Calculated properties

r²SCAN+rVV10 run on orthorhombic RbAu2SbSe4 (space group I222) finished: conduction-band effective mass = 0.77 mₑ
r²SCAN+U shifted to the HSE06 gap run on tetragonal NiCoGeO4 (space group P4122) finished: direct absorption onset at α = 1 μm⁻¹ = 4.45 eV, computed onset energy in excess of the band gap E_g = 0.92 eV, direct absorption onset at α = 10 μm⁻¹ = 4.79 eV, 589 nm absorption coefficient due to k-conserving transitions = 0.00 per μm, theoretical maximum power conversion efficiency of a 0.5 μm thick solar cell from direct absorption = 0.0 %
r²SCAN run on orthorhombic SrNi2Ga3 intermetallic (space group Cmcm) finished: cell volume per atom = 16.9 Å³ per atom
r²SCAN+U run on rhombohedral nickel hafnium tin oxide Ni2HfSnO6 (space group R3) finished: elastic tensor component C15 = -1.6 GPa
r²SCAN run on hexagonal Ti6MoGa intermetallic (space group P-6m2) finished: 450 nm reflectance = 54 %, 550 nm reflectance = 59 %, 633 nm reflectance = 61 %, 650 nm reflectance = 62 %
r²SCAN run on CoAlSi (space group F-43m) finished: elastic tensor component C11 = 234 GPa, elastic tensor component C12 = 122 GPa, elastic tensor component C44 = 65.4 GPa
r²SCAN run on cubic HfTiIrPd intermetallic (space group F-43m) finished: imaginary part of the interband dielectric function at 3 eV = 5.8, imaginary part of the interband dielectric function at 5 eV = 12
r²SCAN shifted to the HSE06 gap run on K3NaRu2O8 (space group C2/c) finished: 589 nm index of refraction with vibration direction approximately normal to (100) = 1.99, real part of the refractive index for E ∥ b at 589 nm = 2.00, refractive index (589 nm, 7° from c) = 2.03
r²SCAN+rVV10 shifted to the HSE06 gap run on trigonal lithium thallium zirconium chloride LiTlZrCl6 (space group P-31c) finished: n_⊥c (λ = 589 nm) = 1.92, index of refraction for c-polarized light (589 nm) = 1.96
HSE run on monoclinic cesium potassium yttrium chloride Cs2KYCl6 (space group P21/c) finished: computed minimum direct band gap = 6.78 eV, computed band-gap energy (incl. SOC) = 6.73 eV
r²SCAN run on orthorhombic CaAg2TeS4 (space group Imma) finished: volume-normalized absorption cross section of a small nanosphere in water (400–700 nm) = 12 μm²/μm³, volume-normalized absorption cross section of a small nanosphere in water (700–1350 nm) = 3.2 μm²/μm³
r²SCAN run on Ni2Rh4Pt3 (space group C2/m) finished: Drude plasma frequency = 5.13 eV, √⟨v_F²⟩ = 3.48 ×10⁵ m/s, interconnect figure of merit ρλ = 7.28 ×10⁻¹⁶ Ω m², plasma frequency along the direction where it is lowest = 4.45 eV, highest plasma frequency ω_p in any direction = 5.49 eV, figure of merit ρλ along the optimal transport axis = 6.50 ×10⁻¹⁶ Ω m²